Relaxed structures from a DFT study of Ag on W's site at the ⟨100⟩ edge dislocation in W (Im-3m)

They can include metastable forms and reference structures, such as a clean host or a free molecule. Learned potentials proposed many of the starting structures, and made any amorphous part.

The defect in the dipole's cell (AgW587), relaxed in PBEsol with the first 376 atoms held:
588
Lattice="33.445 0 0 0.0809 31.2054 2.2307 0 0 8.9226" pbc="T T T"
W 2.45 0.112 2.232
W 5.795 0.27 2.232
W 12.425 0.322 2.232
W 9.115 0.389 2.233
W 17.658 2.068 2.232
W 0.664 2.185 2.232
W 3.999 2.333 2.232
W 14.274 2.309 2.232
W 7.396 2.539 2.232
W 10.779 2.627 2.232
W 22.636 4.068 2.231
W 19.402 4.161 2.232
W 29.096 4.163 2.231
W 16.137 4.323 2.232
W 32.348 4.284 2.231
W 2.171 4.414 2.232
W 12.809 4.541 2.233
W 5.481 4.56 2.232
W 8.957 4.834 2.232
W 21.084 6.326 2.231
W 24.266 6.288 2.231
W 27.449 6.329 2.231
W 17.896 6.437 2.232
W 30.641 6.422 2.231
W 0.392 6.541 2.232
W 14.69 6.59 2.232
W 3.595 6.667 2.232
W 11.393 6.681 2.233
W 6.807 6.814 2.232
W 22.718 8.534 2.231
W 25.854 8.534 2.232
W 19.59 8.608 2.232
W 28.993 8.598 2.231
W 16.487 8.743 2.232
W 32.126 8.707 2.232
W 1.792 8.837 2.232
W 13.454 8.913 2.232
W 4.85 8.987 2.232
W 7.802 9.185 2.233
W 10.563 9.183 2.232
W 21.205 10.814 2.231
W 24.3 10.77 2.231
W 27.401 10.803 2.231
W 18.135 10.932 2.232
W 30.495 10.9 2.231
W 0.12 11.032 2.232
W 15.109 11.109 2.232
W 3.159 11.185 2.232
W 12.132 11.34 2.232
W 6.156 11.366 2.233
W 9.147 11.52 2.232
W 22.769 13.034 2.231
W 25.846 13.027 2.231
W 19.71 13.134 2.232
W 28.918 13.105 2.231
W 31.969 13.237 2.232
W 16.683 13.304 2.232
W 1.557 13.392 2.232
W 13.679 13.516 2.232
W 4.576 13.559 2.232
W 7.603 13.698 2.233
W 10.657 13.694 2.232
W 33.437 15.603 2.232
W 15.21 15.702 2.232
W 3.022 15.76 2.233
W 6.063 15.893 2.233
W 9.124 15.944 2.233
W 12.184 15.875 2.233
W 1.46 17.969 2.232
W 4.512 18.101 2.233
W 13.72 18.072 2.232
W 7.584 18.179 2.233
W 10.661 18.172 2.233
W 2.935 20.306 2.233
W 6.028 20.403 2.233
W 9.13 20.437 2.233
W 12.224 20.392 2.233
W 4.436 22.608 2.233
W 7.576 22.673 2.232
W 10.712 22.672 2.233
W 2.789 24.784 2.233
W 5.981 24.877 2.233
W 9.164 24.918 2.233
W 12.345 24.88 2.233
W 4.334 27.044 2.233
W 7.571 27.131 2.233
W 10.794 27.138 2.233
W 2.628 29.161 2.232
W 5.926 29.295 2.233
W 12.462 29.318 2.232
W 9.198 29.371 2.233
W 0.782 0.036 4.463
W 4.119 0.189 4.463
W 14.101 0.205 4.463
W 7.46 0.346 4.463
W 10.766 0.388 4.463
W 32.454 2.115 4.462
W 15.971 2.182 4.463
W 2.324 2.257 4.463
W 5.684 2.424 4.463
W 12.457 2.529 4.462
W 9.075 2.605 4.463
W 21.022 4.102 4.462
W 27.475 4.113 4.462
W 17.77 4.238 4.462
W 30.719 4.221 4.462
W 0.532 4.348 4.462
W 14.488 4.428 4.463
W 3.808 4.481 4.462
W 7.179 4.674 4.463
W 10.594 4.912 4.462
W 22.674 6.297 4.462
W 25.855 6.3 4.462
W 19.489 6.374 4.462
W 29.042 6.37 4.462
W 16.29 6.512 4.463
W 32.237 6.48 4.462
W 1.988 6.603 4.462
W 5.187 6.731 4.463
W 13.061 6.655 4.463
W 8.479 6.904 4.462
W 24.284 8.525 4.462
W 21.151 8.563 4.462
W 27.423 8.559 4.462
W 30.56 8.65 4.462
W 18.032 8.67 4.462
W 0.24 8.77 4.463
W 14.951 8.826 4.463
W 3.329 8.908 4.463
W 11.968 9.009 4.462
W 6.335 9.067 4.464
W 9.197 9.36 4.463
W 22.75 10.782 4.462
W 25.85 10.777 4.462
W 28.95 10.845 4.462
W 19.666 10.865 4.462
W 16.614 11.014 4.463
W 32.033 10.962 4.462
W 1.644 11.107 4.463
W 13.614 11.212 4.463
W 4.661 11.273 4.463
W 7.637 11.475 4.463
W 10.658 11.481 4.463
W 24.307 13.019 4.462
W 21.236 13.073 4.462
W 27.384 13.057 4.462
W 18.192 13.211 4.462
W 30.446 13.166 4.462
W 0.043 13.313 4.463
W 15.179 13.408 4.463
W 3.068 13.475 4.463
W 6.085 13.639 4.463
W 12.176 13.619 4.463
W 9.13 13.722 4.463
W 31.923 15.524 4.463
W 16.715 15.603 4.463
W 1.507 15.683 4.463
W 4.54 15.831 4.463
W 13.7 15.797 4.463
W 7.59 15.933 4.464
W 10.656 15.926 4.463
W 33.387 17.894 4.463
W 2.984 18.04 4.463
W 15.238 17.995 4.463
W 12.194 18.133 4.463
W 6.046 18.15 4.464
W 9.123 18.187 4.464
W 1.396 20.244 4.463
W 13.764 20.341 4.463
W 4.48 20.361 4.463
W 7.579 20.429 4.463
W 10.68 20.424 4.464
W 2.869 22.557 4.463
W 6.007 22.647 4.463
W 12.279 22.643 4.463
W 9.146 22.681 4.463
W 4.387 24.836 4.464
W 7.574 24.906 4.463
W 10.756 24.91 4.463
W 2.711 26.986 4.463
W 5.955 27.093 4.463
W 9.185 27.148 4.463
W 12.408 27.104 4.463
W 0.975 29.091 4.463
W 4.28 29.231 4.463
W 14.113 29.237 4.463
W 7.566 29.345 4.463
W 10.829 29.363 4.463
W 2.45 0.112 6.693
W 5.795 0.27 6.694
W 12.425 0.322 6.694
W 9.115 0.389 6.694
W 17.658 2.068 6.693
W 0.664 2.185 6.693
W 3.999 2.333 6.693
W 14.274 2.309 6.694
W 7.396 2.539 6.694
W 10.779 2.627 6.694
W 22.636 4.068 6.693
W 19.402 4.161 6.693
W 29.096 4.163 6.693
W 16.137 4.323 6.693
W 32.348 4.284 6.693
W 2.171 4.414 6.693
W 12.809 4.541 6.694
W 5.481 4.56 6.694
W 8.957 4.834 6.694
W 21.084 6.326 6.693
W 24.266 6.288 6.693
W 27.449 6.329 6.693
W 17.896 6.437 6.693
W 30.641 6.422 6.693
W 0.392 6.541 6.693
W 14.69 6.59 6.693
W 3.595 6.667 6.693
W 11.393 6.681 6.694
W 6.807 6.814 6.693
W 22.718 8.534 6.693
W 25.854 8.534 6.693
W 19.59 8.608 6.693
W 28.993 8.598 6.693
W 16.487 8.743 6.693
W 32.126 8.707 6.693
W 1.792 8.837 6.693
W 13.454 8.913 6.693
W 4.85 8.987 6.694
W 7.802 9.185 6.694
W 10.563 9.183 6.694
W 21.205 10.814 6.693
W 24.3 10.77 6.692
W 27.401 10.803 6.693
W 18.135 10.932 6.693
W 30.495 10.9 6.693
W 0.12 11.032 6.693
W 15.109 11.109 6.693
W 3.159 11.185 6.693
W 12.132 11.34 6.693
W 6.156 11.366 6.694
W 9.147 11.52 6.694
W 22.769 13.034 6.693
W 25.846 13.027 6.693
W 19.71 13.134 6.693
W 28.918 13.105 6.693
W 31.969 13.237 6.693
W 16.683 13.304 6.693
W 1.557 13.392 6.693
W 13.679 13.516 6.694
W 4.576 13.559 6.694
W 7.603 13.698 6.694
W 10.657 13.694 6.694
W 33.437 15.603 6.694
W 15.21 15.702 6.693
W 3.022 15.76 6.694
W 6.063 15.893 6.694
W 9.124 15.944 6.694
W 12.184 15.875 6.694
W 1.46 17.969 6.694
W 4.512 18.101 6.694
W 13.72 18.072 6.694
W 7.584 18.179 6.694
W 10.661 18.172 6.694
W 2.935 20.306 6.694
W 6.028 20.403 6.694
W 9.13 20.437 6.694
W 12.224 20.392 6.694
W 4.436 22.608 6.694
W 7.576 22.673 6.694
W 10.712 22.672 6.694
W 2.789 24.784 6.694
W 5.981 24.877 6.694
W 9.164 24.918 6.694
W 12.345 24.88 6.694
W 4.334 27.044 6.694
W 7.571 27.131 6.694
W 10.794 27.138 6.694
W 2.628 29.161 6.694
W 5.926 29.295 6.694
W 12.462 29.318 6.694
W 9.198 29.371 6.694
W 0.782 0.036 8.924
W 4.119 0.189 8.924
W 14.101 0.205 8.925
W 7.46 0.346 8.925
W 10.766 0.388 8.925
W 32.454 2.115 8.924
W 15.971 2.182 8.924
W 2.324 2.257 8.924
W 5.684 2.424 8.925
W 12.457 2.529 8.924
W 9.075 2.605 8.925
W 21.022 4.102 8.924
W 27.475 4.113 8.924
W 17.77 4.238 8.924
W 30.719 4.221 8.924
W 0.532 4.348 8.924
W 14.488 4.428 8.925
W 3.808 4.481 8.924
W 7.179 4.674 8.924
W 10.594 4.912 8.924
W 22.674 6.297 8.924
W 25.855 6.3 8.924
W 19.489 6.374 8.924
W 29.042 6.37 8.923
W 16.29 6.512 8.924
W 32.237 6.48 8.924
W 1.988 6.603 8.924
W 5.187 6.731 8.925
W 13.061 6.655 8.925
W 8.479 6.904 8.924
W 24.284 8.525 8.924
W 21.151 8.563 8.924
W 27.423 8.559 8.924
W 30.56 8.65 8.924
W 18.032 8.67 8.924
W 0.24 8.77 8.924
W 14.951 8.826 8.924
W 3.329 8.908 8.924
W 11.968 9.009 8.924
W 6.335 9.067 8.925
W 9.196 9.36 8.925
W 22.75 10.782 8.924
W 25.85 10.777 8.924
W 28.95 10.845 8.924
W 19.666 10.865 8.924
W 16.614 11.014 8.925
W 32.033 10.962 8.924
W 1.644 11.107 8.925
W 13.614 11.212 8.924
W 4.661 11.273 8.925
W 7.637 11.475 8.925
W 10.658 11.481 8.925
W 24.307 13.019 8.924
W 21.236 13.073 8.924
W 27.384 13.057 8.924
W 18.192 13.211 8.924
W 30.446 13.166 8.924
W 0.043 13.313 8.925
W 15.179 13.408 8.924
W 3.068 13.475 8.924
W 6.085 13.639 8.925
W 12.176 13.619 8.925
W 9.13 13.722 8.925
W 31.923 15.524 8.924
W 16.715 15.603 8.924
W 1.507 15.683 8.924
W 4.54 15.831 8.924
W 13.7 15.797 8.924
W 7.59 15.933 8.924
W 10.656 15.926 8.924
W 33.387 17.894 8.923
W 2.984 18.04 8.924
W 15.238 17.995 8.924
W 12.194 18.133 8.924
W 6.046 18.15 8.924
W 9.123 18.187 8.924
W 1.396 20.244 8.924
W 13.764 20.341 8.924
W 4.48 20.361 8.924
W 7.579 20.429 8.924
W 10.68 20.424 8.924
W 2.869 22.557 8.924
W 6.007 22.647 8.924
W 12.279 22.643 8.924
W 9.146 22.681 8.924
W 4.387 24.836 8.924
W 7.574 24.906 8.924
W 10.756 24.91 8.924
W 2.711 26.986 8.924
W 5.955 27.093 8.924
W 9.185 27.148 8.924
W 12.408 27.104 8.924
W 0.975 29.091 8.924
W 4.28 29.231 8.924
W 14.113 29.237 8.924
W 7.566 29.345 8.924
W 10.829 29.363 8.924
W 15.82 0.063 2.232
W 24.236 1.84 2.231
W 20.967 1.901 2.231
W 27.504 1.906 2.231
W 30.798 2.041 2.232
W 25.861 4.075 2.231
W 21.247 15.331 2.232
W 24.307 15.262 2.231
W 27.368 15.311 2.231
W 30.409 15.446 2.232
W 18.221 15.504 2.232
W 22.776 17.514 2.229
W 25.831 17.505 2.23
W 28.857 17.643 2.23
W 19.753 17.689 2.23
W 31.874 17.814 2.232
W 16.748 17.902 2.232
W 24.294 19.683 2.232
W 27.283 19.832 2.234
W 21.305 19.858 2.229
W 30.276 20.018 2.232
W 18.324 20.094 2.232
W 33.311 20.175 2.232
W 15.295 20.275 2.232
W 22.889 22.001 2.222
W 25.66 22.001 2.247
W 28.59 22.219 2.231
W 19.987 22.283 2.232
W 31.639 22.37 2.232
W 1.303 22.5 2.232
W 16.947 22.462 2.232
W 13.841 22.599 2.232
W 26.6 24.409 2.219
W 22.019 24.468 2.245
W 29.835 24.538 2.232
W 18.746 24.613 2.232
W 33.036 24.667 2.234
W 15.539 24.77 2.232
W 24.319 26.362 2.2
W 27.939 26.629 2.232
W 20.649 26.655 2.245
W 31.254 26.791 2.233
W 1.08 26.923 2.233
W 17.307 26.882 2.232
W 14.031 27.045 2.232
W 22.623 28.631 2.244
W 25.993 28.639 2.224
W 19.171 28.903 2.234
W 29.415 28.862 2.232
W 32.759 29.021 2.231
W 15.776 29.136 2.232
W 24.31 30.821 2.232
W 20.994 30.917 2.235
W 27.622 30.92 2.23
W 17.605 31.145 2.233
W 30.972 31.09 2.232
W 22.604 1.853 4.463
W 25.866 1.856 4.463
W 19.314 1.978 4.461
W 29.146 1.969 4.462
W 24.248 4.061 4.462
W 22.774 15.28 4.462
W 25.84 15.271 4.462
W 19.73 15.409 4.462
W 28.891 15.372 4.462
W 24.303 17.481 4.462
W 21.257 17.584 4.462
W 27.349 17.562 4.462
W 30.365 17.729 4.462
W 18.252 17.797 4.462
W 22.782 19.719 4.462
W 25.8 19.724 4.462
W 28.777 19.928 4.462
W 19.82 19.986 4.462
W 31.788 20.101 4.462
W 16.817 20.192 4.462
W 24.239 21.849 4.462
W 27.094 22.125 4.462
W 21.474 22.169 4.462
W 30.096 22.299 4.462
W 18.484 22.375 4.462
W 33.187 22.438 4.463
W 15.4 22.537 4.463
W 24.911 24.323 4.464
W 20.371 24.522 4.462
W 28.199 24.469 4.462
W 31.431 24.604 4.463
W 1.188 24.728 4.463
W 17.146 24.694 4.462
W 13.943 24.834 4.463
W 22.697 26.382 4.463
W 26.2 26.539 4.463
W 29.6 26.716 4.462
W 18.971 26.775 4.462
W 32.892 26.859 4.463
W 15.667 26.968 4.463
W 24.323 28.594 4.462
W 20.941 28.723 4.463
W 27.724 28.768 4.462
W 31.095 28.944 4.462
W 17.466 29.024 4.462
W 22.658 30.846 4.462
W 25.963 30.851 4.462
W 19.318 31.017 4.462
W 29.299 31.008 4.462
W 32.642 31.168 4.462
W 15.82 0.063 6.694
W 24.237 1.839 6.693
W 20.967 1.903 6.693
W 27.503 1.906 6.693
W 30.796 2.04 6.693
W 25.861 4.074 6.693
W 21.247 15.331 6.692
W 24.307 15.261 6.693
W 27.368 15.311 6.693
W 30.409 15.445 6.693
W 18.221 15.504 6.694
W 22.776 17.514 6.695
W 25.831 17.505 6.694
W 28.857 17.643 6.694
W 19.753 17.689 6.693
W 31.874 17.814 6.692
W 16.748 17.902 6.693
W 24.294 19.682 6.692
W 27.284 19.832 6.69
W 21.305 19.858 6.696
W 30.276 20.018 6.693
W 18.324 20.094 6.693
W 33.311 20.175 6.693
W 15.295 20.275 6.693
W 22.888 22 6.702
W 25.66 22.002 6.676
W 28.59 22.218 6.693
W 19.987 22.283 6.692
W 31.639 22.37 6.693
W 1.303 22.5 6.693
W 16.947 22.462 6.693
W 13.841 22.599 6.694
W 26.601 24.409 6.707
W 22.021 24.469 6.679
W 29.835 24.538 6.693
W 18.746 24.613 6.693
W 33.036 24.667 6.692
W 15.539 24.77 6.693
W 24.319 26.363 6.726
W 27.94 26.629 6.692
W 20.649 26.655 6.68
W 31.254 26.791 6.692
W 1.08 26.923 6.693
W 17.307 26.882 6.693
W 14.031 27.045 6.694
W 22.623 28.63 6.681
W 25.993 28.64 6.7
W 19.17 28.903 6.691
W 29.415 28.862 6.693
W 32.76 29.021 6.694
W 15.776 29.137 6.693
W 24.31 30.821 6.692
W 20.994 30.917 6.689
W 27.622 30.92 6.694
W 17.605 31.144 6.692
W 30.972 31.09 6.693
W 22.604 1.853 8.923
W 25.866 1.856 8.923
W 19.314 1.978 8.925
W 29.146 1.969 8.924
W 24.248 4.061 8.923
W 22.774 15.28 8.923
W 25.841 15.272 8.923
W 19.731 15.411 8.924
W 28.891 15.373 8.923
W 24.303 17.484 8.923
W 21.258 17.589 8.923
W 27.349 17.563 8.923
W 30.365 17.731 8.924
W 18.252 17.799 8.924
W 22.794 19.745 8.923
W 25.798 19.731 8.923
W 28.772 19.934 8.924
W 19.823 19.989 8.923
W 31.788 20.099 8.924
W 16.817 20.192 8.924
W 24.297 21.87 8.923
W 27.105 22.14 8.923
W 21.482 22.181 8.924
W 30.108 22.294 8.924
W 18.484 22.374 8.923
W 33.191 22.438 8.924
W 15.4 22.538 8.924
W 20.359 24.52 8.924
Ag 24.304 24.505 8.925
W 28.253 24.466 8.924
W 31.437 24.603 8.924
W 1.191 24.728 8.924
W 17.148 24.696 8.924
W 13.943 24.834 8.924
W 22.404 26.506 8.924
W 26.242 26.479 8.923
W 29.613 26.721 8.924
W 18.978 26.779 8.924
W 32.893 26.858 8.924
W 15.668 26.969 8.924
W 24.303 28.587 8.924
W 20.897 28.767 8.923
W 27.715 28.755 8.924
W 31.095 28.948 8.924
W 17.468 29.025 8.924
W 22.659 30.842 8.923
W 25.96 30.845 8.924
W 19.308 31.027 8.924
W 29.296 31.005 8.924
W 32.641 31.168 8.924
